First-principles data

compound & space group & system & functional & remark & E_bind for (Al_Hf-Ca_Hf)^× formed from Al_Hf^× + Ca_Hf^× (isolated defects minus complex) [eV] \\
\hline
monoclinic HfO2 & P21/c & Al on Hf's site next to Ca on Hf's site & HSE06 hybrid DFT & the host may rearrange around Al_Hf–Ca_Hf(0); the host may rearrange around Ca_Hf(0) & 1.18 \\